compound & case & functional & remark & C_Q (e²qQ/h) of ¹⁷O [MHz] \\
\hline
am-InGaZnO$_4$ & O atom (bonded to 3 In and 1 Ga at 1.89 to 2.50 Å), defect-free, melt-quenched sample 7 & HSE06 on r2SCAN geometries & such values missed their lab check; a learned potential made the glass & -4.18 \\